Calculated properties

DFT-HSE06 predicts that Al_In + H near the interface of amorphous HfO$_2$ on amorphous In$_3$GaZn$_2$O$_8$ (1.5 Å into the a-In$_3$GaZn$_2$O$_8$ from interface 1) (remark: one site in one model; one charge is only metastable; the passivant doesn't stay bonded at the defect; its depth differs with its charge; this method missed its lab check) has a transition level above valence band of amorphous In3GaZn2O8 (+1/0) of 5.70 eV and a transition level above valence band of amorphous In3GaZn2O8 (+1/-1) of 3.46 eV.